First-principles data

compound, space group, system, method, remark, result, measured
CuMoO4(110) surface, Cmcm, film thickness 9.6 Å, HISS, -, IP 6.6 eV, -
KNaHgTe2, I-4m2, "neutral K vacancy (V_K), pure-element reservoirs, 25-atom supercell", LDA, doubtful: it includes the strain energy of another functional's geometry, formation enthalpy 2.9 eV, -
L12 Fe3Ga, Pm-3m, -, TM, -, N(E) within ~0.4 eV of EF 0.570 states/eV per atom; near-EF spin polarization -29.89 %; largest on-site spin moment 2.385 μB, "Fe3Ga (Fm-3m): ordered moment 2.18 μB (for Fe, 298 K, site D)"
CaScSb, I4/mmm, "neutral Sc vacancy (V_Sc), pure-element reservoirs, 30-atom supercell", optB86b-vdW, doubtful: it includes the strain energy of another functional's geometry, formation enthalpy 0.7 eV, -